Simulation summary

La-Zn-Al compound LaZn2Al2 (space group P4/mmm, #123) by PBEsol -> density of states within about 0.2 eV of the Fermi energy 0.290 states/eV per atom, G_VRH 63.45 GPa, polycrystalline Young's modulus (Hill) 151.4 GPa, elastic constant C11 152.2 GPa, elastic constant C12 34.64 GPa, elastic constant C13 54.57 GPa
ordered W0.5Mo0.5Rh (space group Pmm2, #25) by PBEsol -> density of states within about 0.2 eV of the Fermi energy 0.738 states/eV per atom, G_VRH 157.3 GPa, polycrystalline Young's modulus (Hill) 403.4 GPa, orientationally averaged unscreened plasma frequency 6.713 eV, direction-averaged ρλ 6.718 10⁻¹⁶ Ω m², Voigt-Reuss-Hill Poisson ratio ν_VRH 0.282
Sn2Cd3SeTe4 (space group R-3m, #166), on the lattice of Sn2Ge3SeTe4 by r²SCAN+rVV10 (remark: doubtful) -> density of states within about 0.2 eV of the Fermi energy 0.152 states/eV per atom
MnCu2Al Heusler alloy by vdW-DF-C09 -> density of states within about 0.2 eV of the Fermi energy 0.340 states/eV per atom, avg. Fermi velocity vF 7.346 10⁵ m/s, spin polarization near the Fermi level -1.27 %, largest local spin magnetic moment μ_spin 3.248 μ_B [measured: ordered moment 4 μB (Heusler, for Mn)]
η-AuSn4 (space group Ccce, #68), +1.6% biaxial strain in the (010) plane by r2SCAN -> density of states within about 0.2 eV of the Fermi energy 0.423 states/eV per atom, strain-induced change in total energy 2.904 meV atom⁻¹, direction-averaged in-plane stress σip (positive for tension) 0.955 GPa
D022 titanium trialuminide by N12-SX -> density of states within about 0.2 eV of the Fermi energy 0.316 states/eV per atom, avg. Fermi velocity vF 6.388 10⁵ m/s
hafnium tungsten carbide Hf2WC3 (space group P-3m1, #164) by r2SCAN -> density of states within about 0.2 eV of the Fermi energy 0.217 states/eV per atom, orientationally averaged unscreened plasma frequency 3.516 eV, ħω_p,ab 3.567 eV, Drude ħω_p (c-axis component) 3.412 eV, direction-averaged ρλ 21.08 10⁻¹⁶ Ω m², in-plane ρλ product 20.20 10⁻¹⁶ Ω m²
CrAs2 (space group C2/m), +3% uniaxial strain along [001] by HSEsol -> density of states within about 0.2 eV of the Fermi energy 0.097 states/eV per atom, strain-induced change in total energy 11.26 meV atom⁻¹, axial stress under uniaxial loading (tensile positive) 8.418 GPa